{"compound": "amorphous InGaZnO4 cooled from the melt at 3 K/ps", "system": "24 In atoms, quenched, defect-free, sample ID 1", "method": "LAK on r²SCAN geometries", "remark": "such values missed their lab check, which had only other elements; a learned potential made the glass", "mean size of the quadrupole coupling C_Q of ¹¹⁵In (over all) [MHz]": 204, "mean size of the quadrupole coupling C_Q of ¹¹⁵In (over the 11 bonded to 5 O) [MHz]": 232, "mean size of the quadrupole coupling C_Q of ¹¹⁵In (over the 12 bonded to 6 O) [MHz]": 179}
{"compound": "a-InGaZnO (In:Ga:Zn = 4:2:3)", "system": "32 In atoms, quenched, defect-free, sample ID 2", "method": "LAK on r²SCAN geometries", "remark": "such values missed their lab check, which had only other elements; a learned potential made the glass", "mean size of the quadrupole coupling C_Q of ¹¹⁵In (over all) [MHz]": 202, "mean size of the quadrupole coupling C_Q of ¹¹⁵In (over the 14 bonded to 5 O) [MHz]": 201, "mean size of the quadrupole coupling C_Q of ¹¹⁵In (over the 16 bonded to 6 O) [MHz]": 191}
{"compound": "a-InGaZnO (In:Ga:Zn = 2:2:1)", "system": "pristine structure", "method": "HSE06 on r²SCAN geometries", "remark": "such values missed their lab check, which had only other elements; a learned potential made the glass", "mean size of the quadrupole coupling C_Q of ¹¹⁵In (mean over 8 quenched samples) [MHz]": 220, "mean size of the quadrupole coupling C_Q of ¹¹⁵In (lowest of 8 quenched samples) [MHz]": 201, "mean size of the quadrupole coupling C_Q of ¹¹⁵In (highest of 8 quenched samples) [MHz]": 241, "scatter (1σ) of the mean size of the quadrupole coupling C_Q of ¹¹⁵In (over 8 quenched samples) [MHz]": 14}